Calculated properties

Compound	Space group	Functional	Remark	Result
BaS3(100) (P-421m)/TaON(11-1) (P21/c) heterostructure	-	r2SCAN+rVV10 with HSE06 band edges	-	ΔEv (BaS3 relative to TaON) 1.01 eV; ΔEc (BaS3 relative to TaON) 0.387 eV
YMg(110) (Pm-3m)/Bi2Te3(0001) (R-3m) junction	-	r2SCAN+rVV10	this method failed a lab check: work of separation	ideal work of separation (W_sep) 1.68 J/m^2
ScNiSb(110) (F-43m)/BeSe(110) (F-43m) heterostructure	-	r2SCAN+rVV10 with HSE06 band edges	-	ΔEv (ScNiSb relative to BeSe) 1.87 eV; ΔEc (ScNiSb relative to BeSe) -1.11 eV
C(100) (Fd-3m)/PbTe(100) (Fm-3m) junction	-	r2SCAN+rVV10	-	ideal work of separation (W_sep) 1.29 J/m^2; d_min (film–substrate) 2.07 Å
P213 CoSi(100) on P42/mcm AgTaF6(001)	-	r2SCAN+rVV10 with HSE06 band edges	this method failed a lab check: a barrier's change between two metals on one substrate	Schottky barrier height for electrons 2.00 eV; Schottky barrier height for holes 3.19 eV
RuO2/GaAs(110)	-	r2SCAN meta-GGA	-	γ_int -2.04 J/m^2
R-3m NiBr2(0001) on Fm-3m BaF2(111)	-	r2SCAN+rVV10 with HSE06 band edges	-	ΔEv (NiBr2 relative to BaF2) 1.78 eV; ΔEc (NiBr2 relative to BaF2) -3.78 eV
VB2(10-11) (P6/mmm)/Bi(0001) (R-3m) junction	-	r2SCAN+rVV10	-	ideal work of separation (W_sep) 1.02 J/m^2; d_min (film–substrate) 2.81 Å; work function difference (VB2 minus Bi) 0.725 eV
Bi on AlAs(110)	-	r2SCAN meta-GGA	-	γ_int 0.713 J/m^2
NiB(110) (Cmcm) contact to LaRhO3(001) (Pnma)	-	r2SCAN+rVV10 with HSE06 band edges	this method failed a lab check: a barrier's change between two metals on one substrate	Schottky barrier height for electrons 0.649 eV; Schottky barrier height for holes 1.50 eV
P-6m2 MoP(10-10) on P-1 HfZrO4(001) [baddeleyite (001)], fit 2	-	r2SCAN+rVV10	-	d_min (film–substrate) 1.63 Å; dipole potential step across the interface 0.304 eV
Ag(111) (Fm-3m) contact to Sn2S3(101) (Pnma), lattice match 2	-	r2SCAN+rVV10 with HSE06 band edges	this method failed a lab check: a barrier's change between two metals on one substrate	Schottky barrier height for electrons 0.310 eV; Schottky barrier height for holes 0.914 eV
Sc4C3(110) (I-43d)/Xe(110) (Fm-3m) heterostructure	-	r2SCAN+rVV10 with HSE06 band edges	-	ΔEv (Sc4C3 relative to Xe) 6.94 eV; ΔEc (Sc4C3 relative to Xe) 0.939 eV
RbErS2(10-14) (R-3m)/MoSe2(0001) (P63/mmc) heterostructure	-	r2SCAN+rVV10 with HSE06 band edges	4f levels left out	ΔEv (RbErS2 relative to MoSe2) -0.0145 eV; ΔEc (RbErS2 relative to MoSe2) 1.75 eV
V2AlC(0001) (P63/mmc)/Mg2GeO4(111) (Fd-3m) junction	-	r2SCAN+rVV10	this method failed a lab check: work of separation	ideal work of separation (W_sep) 3.95 J/m^2
F-43m BeS(110) on P63mc ZnO(10-10)	-	r2SCAN+rVV10	-	ideal work of separation (W_sep) 0.972 J/m^2; d_min (film–substrate) 1.53 Å; dipole potential step across the interface 0.537 eV
SrCO3(001) (Pnma)/Ba3V2O8(0001) (R-3m) junction	-	r2SCAN+rVV10	-	ideal work of separation (W_sep) 1.01 J/m^2; d_min (film–substrate) 2.45 Å; dipole potential step across the interface -0.213 eV
CaPdF6(01-12) (R-3)/Si(110) (Fd-3m) junction	-	r2SCAN+rVV10	-	ideal work of separation (W_sep) 3.96 J/m^2; d_min (film–substrate) 1.60 Å; dipole potential step across the interface 1.64 eV
MoO2(100) (P42/mnm) contact to PbS(111) (Fm-3m)	-	r2SCAN+rVV10 with HSE06 band edges	this method failed a lab check: a barrier's change between two metals on one substrate	Schottky barrier height for holes -0.198 eV
Rh(001) on CaCO3(10−14) (calcite structure)	-	r2SCAN+rVV10 with HSE06 band edges	-	Schottky barrier height for electrons 4.22 eV
β-AlGaO3/β-Al0.75In0.25GaO3 interface, (−201) orientation, at the in-plane lattice constant of β-AlGaO3	-	a dielectric-dependent hybrid + spin-orbit coupling	-	ΔEc (β-Al0.75In0.25GaO3 relative to β-AlGaO3) -0.382 eV; calculated band gap Eg of β-AlGaO3 6.33 eV; calculated band gap Eg of β-Al0.75In0.25GaO3 5.64 eV
Na3Pd	#225	r2SCAN meta-GGA	-	bulk modulus K 22 GPa
R3m InSe(0001) on Cmce KO(111)	-	r2SCAN+rVV10	-	ideal work of separation (W_sep) 0.282 J/m^2; d_min (film–substrate) 3.18 Å; dipole potential step across the interface 2.31 eV
InGa3N4(010) (Cm) [wurtzite (11-20)]/Ag2SO4(001) (Fddd) heterostructure	-	r2SCAN+rVV10 with HSE06 band edges	-	ΔEv (InGa3N4 relative to Ag2SO4) 0.997 eV; ΔEc (InGa3N4 relative to Ag2SO4) 0.0220 eV
BiSe2(10-1) (C2/m)/KN3(001) (I4/mcm) junction	-	r2SCAN+rVV10	-	ideal work of separation (W_sep) 0.290 J/m^2; d_min (film–substrate) 2.54 Å; dipole potential step across the interface 0.615 eV
MoO2(101) (P42/mnm)/HfO2(110) (Fm-3m) junction, lattice match 2	-	r2SCAN+rVV10	-	d_min (film–substrate) 1.84 Å; dipole potential step across the interface 0.689 eV
TlAgTe(100) (Pnma)/C(100) (Fd-3m) junction	-	r2SCAN+rVV10	-	ideal work of separation (W_sep) 0.796 J/m^2; d_min (film–substrate) 2.28 Å; dipole potential step across the interface -1.59 eV
P2/c GdTaO4(001) on P-31m SrSb2O6(10-12)	-	r2SCAN+rVV10 with HSE06 band edges	4f levels left out	ΔEv (GdTaO4 relative to SrSb2O6) 0.410 eV; ΔEc (GdTaO4 relative to SrSb2O6) 1.16 eV
Pm-3m Pd3Sn(100) on P-421m BaTe3(001)	-	r2SCAN+rVV10	this method failed a lab check: work of separation	ideal work of separation (W_sep) 2.07 J/m^2
VGe2/Ge(100)	-	r2SCAN meta-GGA	-	γ_int 1.07 J/m^2
Fm-3m NiSi2(111) on I-42d CuPN2(110)	-	r2SCAN+rVV10 with HSE06 band edges	this method failed a lab check: a barrier's change between two metals on one substrate	Schottky barrier height for electrons 1.93 eV; Schottky barrier height for holes 1.36 eV
ThSe2(100) (Pnma)/RuSb2(110) (Pnnm) heterostructure	-	r2SCAN+rVV10 with HSE06 band edges	-	ΔEv (ThSe2 relative to RuSb2) -0.387 eV; ΔEc (ThSe2 relative to RuSb2) 0.142 eV